Pd₉Y₂La [P4/mmm], Lu substitutional on Y (Lu(Y)), 1 in 4 | r2SCAN | D(E) averaged from about 0.4 eV below to about 0.4 eV above E_F: 0.412 states/eV per atom
Y₃C [Immm], Zr substitutional on Y (Zr(Y)) (site 1 of 2), 1 in 27 | r2SCAN+SOC | D(E) averaged from about 0.4 eV below to about 0.4 eV above E_F: 1.007 states/eV per atom
MoNbS₃Se [Cm], P substitutional on Se (P(Se)) (next to 3 Mo), 1 in 6 | r2SCAN+D3(BJ) | D(E) averaged from about 0.4 eV below to about 0.4 eV above E_F: 0.406 states/eV per atom | spin polarization near the Fermi level: 6.65 % | maximum site-projected spin moment: 0.242 μB
Au4InP10 [R3m] | HSE06 | D(E) averaged from about 0.4 eV below to about 0.4 eV above E_F: 0.229 states/eV per atom
Au₂CuTe₄ [C2/m], neutral B at an interstitial site (Bᵢ), 28-atom cell | r2SCAN | D(E) averaged from about 0.4 eV below to about 0.4 eV above E_F: 0.446 states/eV per atom
Sn₂LaMg [I4̄2m], Y substitutional on La (Y(La)) (12-fold site), 1 in 8 | vdW-DF2 | D(E) averaged from about 0.4 eV below to about 0.4 eV above E_F: 0.336 states/eV per atom
Y₅S₆ [C2/m], neutral Y vacancy (V(Y)) (site 2 of 3), 33-atom cell | HSE06 | D(E) averaged from about 0.4 eV below to about 0.4 eV above E_F: 0.264 states/eV per atom
Ir₅Nb₂Ta₂ [Immm] | HSE06 (remark: doubtful: the cells may differ in a second way, such as a distortion that only some of them made, so their differences needn't come from the stated change) | D(E) averaged from about 0.4 eV below to about 0.4 eV above E_F: 0.358 states/eV per atom | Ta₄Ir₅–Nb₄Ir₅ mixing energy (I4/mmm endmembers as reference): -11.62 meV atom⁻¹
Hg₃Ta [Pm3̄m], Pb substitutional on Hg (Pb(Hg)), 16.7% Pb | rSCAN | D(E) averaged from about 0.4 eV below to about 0.4 eV above E_F: 0.459 states/eV per atom
TiPt4Se10 [P-3m1], Ga substituting for Pt (site 1 of 2), 1 in 12 | HSE06+D3(BJ) | D(E) averaged from about 0.4 eV below to about 0.4 eV above E_F: 0.153 states/eV per atom
Mo₆NbTaTi [Fmm2], Hf substitutional on Nb (Hf(Nb)), 1 in 4 | PBEsol | D(E) averaged from about 0.4 eV below to about 0.4 eV above E_F: 0.734 states/eV per atom
Zn₂AuLa₈ [C2/m] | mBEEF | D(E) averaged from about 0.4 eV below to about 0.4 eV above E_F: 1.079 states/eV per atom
IrCrTi₂ [P4/mmm], neutral Ti on the Ir site (Ti(Ir)), 32-atom cell | HSE06 (remark: doubtful: the average over energy may be far from the value at the Fermi level itself, and can even change the other way) | D(E) averaged from about 0.4 eV below to about 0.4 eV above E_F: 0.647 states/eV per atom
CoIr₂Mo [Ama2] | r2SCAN+rVV10 | D(E) averaged from about 0.4 eV below to about 0.4 eV above E_F: 0.780 states/eV per atom
Al₂Cu₃Ag₂ [P3m1], In substitutional on Al (In(Al)) (site 3 of 4), 25% In | vdW-DF3-opt2 | D(E) averaged from about 0.4 eV below to about 0.4 eV above E_F: 0.250 states/eV per atom
Mg2Rh5ZnB2 [P4/mbm], Ag substituting for Mg, 1 in 8 | r2SCAN+SOC | D(E) averaged from about 0.4 eV below to about 0.4 eV above E_F: 0.336 states/eV per atom